Simulation summary

| Formula | Symmetry | Case | Method | Remark | Result |
|---|---|---|---|---|---|
| a-InZnO (In:Zn = 1:5) | - | O atom (bonded to 2 In and 2 Zn; 3.29 Å from the defect) at interstitial H (charge -1; as H on metal; nearest metals Zn at 1.7 Å, Zn at 1.7 Å, In at 2.7 Å, In at 3.0 Å and Zn at 3.0 Å) | r²SCAN | not checked against measurements; a learned potential made the glass; usually not the lowest form at this charge; without the cell's charged background, about 0.2 eV higher per unit of positive charge; with the core hole its sign may differ | initial-state contribution to the O 1s binding energy shift from the average over O atoms in the defect-free film -0.01 eV; defect-induced initial-state shift in the O 1s binding energy of the same atom 0.22 eV |
| cluster of 6 Fe atoms on a WSe$_{2}$ monolayer | - | minimum-energy surface-parallel geometry | r2SCAN+rVV10 | - | minimum Fe–Fe distance within the cluster 2.27 Å; min. distance to a surface selenium atom 2.42 Å; Bader net charge on the supported cluster (positive = electron-deficient) 0.96 e; cluster net spin magnetic moment from Hirshfeld analysis 18.4 Bohr magnetons; adhesion energy from a single-point free-cluster reference at the supported geometry (positive if bound) 3.02 eV |
| gas-phase dissociative electron attachment e⁻ + AsH(NHMe)2 → AsH(NHMe) + NHMe⁻ | - | - | ωB97M-V//ωB97X-D3(BJ) | not checked against measurements | thermochemical reaction threshold ΔE(0 K) 2.19 eV |
| the reaction Ni(iPr-dad)2* → Ni(iPr-dad)* + iPr-dad* on Ni-terminated δ-Ni2Si(100) (axes b < a < c) | - | iPr-dad: 1,4-diisopropyl-1,4-diazabutadiene | rev-vdW-DF2 | this method puts whole depositions too far uphill | ΔE of reaction with adsorbates at infinite separation -2.40 eV |
| oxygen vacancy (V_O) in low-density amorphous InGaZnO$_{4}$ (ρ = 5.24 g/cm³) | - | independent structural model 2 with 168 atoms | HSE06 + transition-state theory with r2SCAN prefactors | a learned potential made the glass; not checked against measurements | E$_{a}$ from an Arrhenius fit of the defect diffusivity over 100–400 °C, charge state +2 1.52 eV; log10 D$_{0}$ (cm²/s), q = +2, 100–400 °C -2.2 |
| Ru(tmm) adsorbed on Ru(0001) | - | tmm: trimethylenemethane | r2SCAN+rVV10//rev-vdW-DF2 | the same calculation in rev-vdW-DF2 missed its lab check | formation energy with Ru(s), CH$_{4}$(g) and H$_{2}$(g) as reference states 3.92 eV |
| Rh | Fm-3m | interstitial N at the 1/2⟨110⟩ edge dislocation, Burgers vector 1/2⟨110⟩, line along ⟨112⟩, glide plane (111), one defect per 9.3 Å of line | PBEsol | - | N nearest-neighbour distance in bulk 1.99 Å; net charge on the nitrogen atom from Löwdin population analysis, in the bulk -0.58 e |
| NiSi | Pnma | suspended 1.65 nm diameter [010]-oriented nanowire, 60-atom Ni$_{30}$Si$_{30}$ repeat unit | r²SCAN | partly reconstructed from the ideal cut | average bond length change upon relaxation from the ideal cut -0.4 %; maximum internuclear distance across the wire 15.4 Å |
| the aqueous cleavage of the Ge-O bond of GeH2(GeH3)-OH (a cluster model of germanium) by F⁻ | - | 3 further explicit waters, etchant at 1 mol/L, associative path | ωB97M-V/SMD//B3LYP-D4 | this method missed its lab check; no saddle was found, so a constrained structure stands in for it | electronic energy of the Ge–F bond-forming first transition state with respect to the separated reactants 2.1 kJ/mol; electronic energy of the second transition state (Ge–O bond breaking) with respect to the isolated reactants 30.6 kJ/mol |
| bare (110) face of tungsten | - | reaction HfCp(NMe2)3 → C11H22HfN3* + H* (by C-H scission; HfCp(NMe2)3 = (cyclopentadienyl)tris(dimethylamido)hafnium) at a full inhibitor layer of iodoethane (bound by EtI → C2H4* + I* + ½ H2; 2.7 per nm²), less one molecule per cell,, 1.48 nm² periodic slab model | r2SCAN+rVV10 | not checked against measurements; an unconfirmed saddle; the inhibitors move aside, over an unknown barrier; the reference layer relaxed to a lower form | TS energy relative to separated reactants -0.69 eV; activation barrier relative to the adsorbed state 0.64 eV; inhibitor-induced shift in transition-state energy (inhibited minus uninhibited surface, each at its best site) 2.52 eV |
| rocksalt MgO | - | Cu$_\text{i}$ migration, path: the lowest for long-range travel, charge +1 | r²SCAN | not checked against measurements | lowest principal component of the activation elastic dipole tensor, transition state minus the orientation average of the ground state (positive if the crystal expands) -11.8 eV; middle eigenvalue of ΔP = P$_{saddle}$ − ⟨P$_{ground}$ state⟩, with ⟨ ⟩ the average over orientations (positive for lattice expansion) 3.1 eV; largest principal value of the saddle-point elastic dipole tensor relative to the orientationally averaged ground-state dipole tensor (positive for lattice expansion) 12.3 eV |
| surface reaction *HF → *F + *H on the Mo(110) surface already carrying 7.1 fluorine atoms per nm² | - | periodic surface cell of 1.12 square nanometres | rev-vdW-DF2 | this method missed its lab check on clean surfaces' barriers; the layer rearranges into a higher form than its reference, and a lower one may exist | transition-state energy relative to the separately adsorbed products 1.63 eV |
| gas-phase dissociative ionization e⁻ + ZnH(OEt) → Zn(OEt) + H⁺ + 2 e⁻ | - | - | CCSD(T)//ωB97X-D3(BJ) | not checked against measurements | thermochemical reaction threshold ΔE(0 K) 17.07 eV |
| gas-phase reaction V(iPr)4 → V(iPr)3 + iPr | - | - | a collision-limit estimate on PBE0-D3(BJ) | not checked against measurements | log10 of an upper bound on the high-pressure rate constant in s⁻¹ at 200 °C 0.2; log10 of an upper bound on the high-pressure rate constant in s⁻¹ at 300 °C 3.6; log10 of an upper bound on the high-pressure rate constant in s⁻¹ at 400 °C 6.0 |
| gas-phase abstraction Ru(dmbd)(CO)3 + OH → Ru(CH3C(CH2)C(CH2)CH2)(CO)3 + H2O | - | dmbd: 2,3-dimethylbutadiene | transition-state theory with Eckart tunneling on r2SCAN-D4//ωB97X-D3(BJ) | not checked against measurements | log₁₀ of the rate coefficient in cm³ molecule⁻¹ s⁻¹ at 100 °C in the high-pressure limit -9.5; log₁₀ of the rate coefficient in cm³ molecule⁻¹ s⁻¹ at 200 °C in the high-pressure limit -9.9; log₁₀ of the rate coefficient in cm³ molecule⁻¹ s⁻¹ at 300 °C in the high-pressure limit -10.3; log₁₀ of the rate coefficient in cm³ molecule⁻¹ s⁻¹ at 400 °C in the high-pressure limit -10.7 |
| Si(110) surface with all other sites capped by H | - | band of the Ge-Si stretch of SiH3 bonded to Ge (2 modes per cell) at the reacting site after the step Si2H6(g) → SiH3* + SiH3* (at two bonded surface atoms (bare Ge and bare Ge)), slab model with a cell area of 1.3 nm² | rev-vdW-DF2 | the product may have lower forms | average length of the bonds undergoing the stretching vibration 2.411 Å |
| MoBr$_{4}$ adsorbed on the Mo/N-terminated (001) surface of β-Mo$_{2}$N | - | - | rev-vdW-DF2 | this method missed its lab check | adsorption energy E$_{ads}$ (negative = bound) -6.08 eV; formation energy with Mo(s), HBr(g) and H$_{2}$(g) as reference states -6.90 eV |
| electron-induced heterolytic cleavage NH$_{2}$ → NH⁺ + H⁻ in the gas phase | - | - | ωB97M-V//ωB97X-D3(BJ) | not checked against measurements; a ground state's spin is unsure | thermochemical reaction threshold ΔE(0 K) 16.64 eV |
| H interstitial in 5:1:3 (In:Ga:Zn) amorphous In-Ga-Zn oxide | - | average of all samples | r²SCAN | a learned potential made the glass; not checked against measurements; the RPA puts such levels lower in energy | E$_{c}$ − E(+1/-1) between the ground-state sites of the two charge states (q = -1: hydride only) -1.29 eV |
| β-Si$_{3}$N$_{4}$ | P6$_{3}$/m | Fe$_\text{i}$ defect, charge +2, spin 2, about Ci symmetry, nucleus: N with 3 Si at 1.76 to 1.78 Å and 1 Fe at 2.38 Å, 2.38 Å from the atom with the most spin, mean of 6 alike | DD-PBE0 on HSE06 geometries | - | isotropic hyperfine parameter A$_{iso}$ of ¹⁴N 2.49 MHz; ¹⁴N dipolar HFCC A$_{dip}$ (A∥ = A$_{iso}$ + 2A_dip) 0.80 MHz; C$_{Q}$(¹⁴N) -1.17 MHz; spin-up minus spin-down electron count in the atom's Voronoi cell 0.036 electrons |
| BCl$_{3}$ + CH$_{3}$OH → BCl$_{2}$OCH$_{3}$ + HCl (gas-phase protonolysis) | - | - | transition-state theory with Eckart tunneling on PBE0-D3(BJ)//ωB97X-D3(BJ) | the same calculation in ωB97M-V missed its lab check on rates | log₁₀ of the rate coefficient in cm³ molecule⁻¹ s⁻¹ at 100 °C in the high-pressure limit -16.2; log₁₀ of the rate coefficient in cm³ molecule⁻¹ s⁻¹ at 200 °C in the high-pressure limit -15.7; log₁₀ of the rate coefficient in cm³ molecule⁻¹ s⁻¹ at 300 °C in the high-pressure limit -15.4; log₁₀ of the rate coefficient in cm³ molecule⁻¹ s⁻¹ at 400 °C in the high-pressure limit -15.1 |
| HfSiO$_{4}$ | I4$_{1}$/amd | B$_\text{Si}$ defect | HSE06 | a charge may not be stable; not checked against measurements | FWHM at 300 K of the luminescence from electron capture by a centre of charge 0 0.83 eV |
| amorphous SiO2 with 4.1 OH per nm² | - | band of the antisymmetric Hf-Cl stretch of Cl bonded to Hf (mixed with the torsion of OH bonded to Si; one mode per cell) at the reacting site after the step O-H* + HfCl4 → O-HfCl3* + HCl, 1.5 nm² cell | rev-vdW-DF2 | not checked against measurements; one small patch, and a learned potential made the glass; the product may have lower forms; less sure, as it couples to atoms that were held | out-of-plane IR intensity per cell 1.6 km/mol |
| isolated neutral Se–Ba atom pair | - | lowest-energy state found, with respect to the isolated atoms | scalar-relativistic Hartree-Fock | not checked against measurements | pair interaction energy at an interatomic distance of 1.3 Å 78.28 eV; pair interaction energy at an interatomic distance of 1.4 Å 54.37 eV; pair interaction energy at an interatomic distance of 1.5 Å 37.74 eV; pair interaction energy at an interatomic distance of 1.6 Å 25.95 eV; pair interaction energy at an interatomic distance of 1.8 Å 11.81 eV; pair interaction energy at an interatomic distance of 2 Å 4.368 eV |
| bare Cu(111) | - | reaction C2H5S* + H2O → EtSH + OH* at a full inhibitor layer of ethanethiol (bound by EtSH → C2H5S* + ½ H2; 6.1 per nm²), 1.48 nm² cell | r2SCAN+rVV10 | - | Bader charge on the reacting S atom in the transition state -0.28 e; Bader charge on the reacting O atom in the transition state -1.18 e; Bader charge on the reacting H atom in the transition state 0.31 e |
| aqueous half-reaction [Mn(OH)4(H2O)2]⁻ + e⁻ ⇌ [Mn(OH)4]²⁻ + 2 H2O | - | - | ωB97M-V/SMD//B3LYP-D4 with no outer waters and a literature proton hydration energy | this method missed its lab check; the method's mean absolute error on like measurements is 0.49 V; a structure keeps a stray imaginary mode | standard electrode potential relative to the standard hydrogen electrode (SHE) -0.38 V |
| isolated neutral P–Ta atom pair | - | lowest-energy state found, with respect to the isolated atoms | scalar-relativistic PBE0 | not checked against measurements | pair interaction energy at an interatomic distance of 0.25 Å 10184.4 eV; pair interaction energy at an interatomic distance of 0.3 Å 6469.9 eV; pair interaction energy at an interatomic distance of 0.35 Å 4324.8 eV; pair interaction energy at an interatomic distance of 0.4 Å 3003.3 eV; pair interaction energy at an interatomic distance of 0.45 Å 2133.6 eV; pair interaction energy at an interatomic distance of 0.5 Å 1534.2 eV |
| V_O in a-In-Ga-O (In:Ga = 1:5) | - | independent structural model 4 with 180 atoms | r²SCAN | a learned potential made the glass; not checked against measurements; corrected for the glass's own relaxation | long-range E$_{m}$ from the lowest-energy site in the +2 charge state 1.15 eV |
| m-ZrO$_{2}$ | - | (C$_\text{O}$ + Ti$_\text{Zr}$) complex, net charge +2, oxygen site of coordination number 3, defect symmetry C1 | r²SCAN | - | interatomic distance d_C–O from the defect C, averaged over 2 adjacent O atoms 1.474 Å; net spin magnetic moment 0 Bohr magnetons |
| a-In–Ga–Zn–O with cation ratio In:Ga:Zn = 3:1:2 | - | O atom (bonded to 1 In and 2 Zn; 3.43 Å from the defect) at an O vacancy (charge 0; the missing O was bonded to 1 In, 1 Ga and 2 Zn; nearest metals In at 1.4 Å, Zn at 1.8 Å, Zn at 2.6 Å, Ga at 3.0 Å and Ga at 3.6 Å) | r²SCAN | not checked against measurements; a learned potential made the glass; with the core hole its sign may differ | initial-state contribution to the O 1s binding energy shift from the average over O atoms in the defect-free film -0.35 eV; defect-induced initial-state shift in the O 1s binding energy of the same atom -0.18 eV |
| a shorted capacitor of polar (Pca21) Hf0.5Zr0.5O2 (111) between Ru(0001) electrodes | - | 6 cation planes thick, ordered alloy, hcp Ru strained to fit the film, abrupt single-domain model, polarization counted from cubic fluorite, with Si in place of all the outermost cations at its top interface, at the bottom electrode | RPBE on r2SCAN+rVV10 geometries | the same calculation in r2SCAN+rVV10 missed its lab check; includes any change in the interface's bonding | change in the interfacial barrier E$_{C}$ − E$_{F}$ on ferroelectric switching (P away from minus toward the electrode) -0.10 eV |
| a-In–Ga–Zn–O with cation ratio In:Ga:Zn = 4:2:3 | - | O atom (bonded to 3 In and 1 Zn; 3.82 Å from the defect) at interstitial H (charge -1; as a hydroxyl; nearest metals Ga at 2.4 Å, Zn at 2.5 Å, Ga at 2.8 Å, Ga at 2.9 Å and In at 3.0 Å) | HSE06 on r2SCAN geometries | such values missed their lab check; a learned potential made the glass; it may ionize in a larger cell; metals trap two of the electrons, and in HSE06 such forms are almost never as stable as charge +1; includes a lasting rearrangement of the glass | oxygen-17 quadrupolar coupling C_Q -1.92 MHz |